Simulation summary

PBEsol on r2SCAN+rVV10 geometries predicts that a free-standing (001) slab of polar orthorhombic (Pca21) HfO2 with 6 cation layers (polar axis [001], 1 HCl added to each side of the 26 Å² surface cell, positive and negative refer to the as-cut polarization) (remark: not checked against measurements; the film left that phase as it relaxed, and what it became depends on the search) has a surface excess energy per unit area relative to the parent crystal and gaseous HCl at 0 K, averaged over both sides of 0.298 J/m^2 and a ΔE vs. bulk m-phase (P21/c) and free HCl at 0 K of 141.3 meV per cation.